## Ga2InAsSb2 (I-4m2), +3% shear strain between [001] and [110]
PBEsol results
density of states within about 0.2 eV of the Fermi level: 0.385 states/eV per atom
shear stress: 0.647 GPa

## orthorhombic Pb2HfSnO6 (Pmm2), biaxially strained by -2% in the (010) plane
r2SCAN results
theoretical smallest direct gap: 3.324 eV